Calculated properties

With ωB97X-D3(BJ), we obtain for gaseous Mo(CO)4(py)⁻ (doublet, anion of: tetracarbonyl(pyridine)molybdenum) a maximum C–Mo–N valence angle of 173 degrees.